## orthorhombic BaCu₆Ge₂S₈ (space group Pbcm, No. 57)
HSE06 results
calculated band gap: 2.2 eV

## orthorhombic PtAsS (space group Pca2₁, No. 29)
r2SCAN results
calculated band gap: 0.0 eV